Calculations on the band of the symmetric Ru-C stretch of CH bonded to two C and Ru (one mode per cell) at the reacting site after the step RuCp2 → Ru(C5H5)* + C5H5* on clean (111) surface of aluminum (1.1 nm² cell) with rev-vdW-DF2 (remark: not checked against measurements; the product may have lower forms) yield an integrated IR absorption intensity per cell, polarised along the surface normal of 0.0 km/mol.